- Pd2PtCu5 [Cmmm]: PET-OMat-S (machine-learned potential) compression modulus 159 GPa
- tetragonal In4GaP5 [I-4]: DFT-PBEsol compression modulus 70 GPa